Calculated properties

Formula	System	Theory	Remark	Work function of the uncoated surface [eV]
clean platinum (111) surface	ordered monolayer of the phosphonic acid C12H11O3P (R-PO(OH)2 → RPO3H* + ½ H2, R = biphenyl-4-yl), 2-molecule cell, 5 molecules/nm²	r2SCAN+rVV10 on rev-vdW-DF2 geometries	not checked against measurements	5.83